Calculated properties

Task: estimate the DFT (PBEsol) result for ordered Mg0.5Zn0.5O (P4/mmm, no. 123) ([110] axis strained uniaxially by +1.5%).
Answer: mean transverse strain -0.443 %

Q: What does DFT (PBE) give for Bi3In5 (I4/mcm, no. 140) ([110] axis strained uniaxially by -1.5%)?
A: The mean transverse strain is 0.696 %.

Q: What does r2SCAN meta-GGA give for MgZn4S5 (R3m) (-1.2% uniaxial strain along [11-20])?
A: The mean transverse strain is 0.347 %.

Q: What does DFT (PBEsol) give for Ag2Ba3 (R-3, no. 148) ([11-20] axis strained uniaxially by +1%)?
A: The mean transverse strain is -0.250 %.